Computed values

FeCoS2 in P-4m2 was studied in LDA, where its N(E) within ~0.4 eV of EF equals 0.508 states/eV per atom and its mixing energy relative to FeS and CoS in the P4/nmm structure equals -45.75 meV per atom.

wurtzite MgTe in P63mc (at 3 GPa) was studied in r2SCAN, where its lowest optical-branch frequency at the BZ center (negative for an imaginary mode) equals 35.02 cm⁻¹, its mean phonon thermal conductivity κph at a temperature of 300 K equals 8.203 W/mK, its κL perpendicular to c at 300 K equals 7.745 W/mK, its κph ∥ c at 300 K equals 9.120 W/mK and its orientation-averaged phonon thermal conductivity at 300 K for isotopically pure material equals 8.499 W/mK.